Calculated properties

We ran ωB97X-D3(BJ) on the gas-phase abstraction Co(tmeda)Cl2 + Cl → Co(CH3N(CH3)CH2CHN(CH3)CH3)Cl2 + HCl (tmeda: tetramethylethylenediamine) (remark: spin-contaminated) and found that its Hirshfeld charge on the Co in the first product is 0.24 e.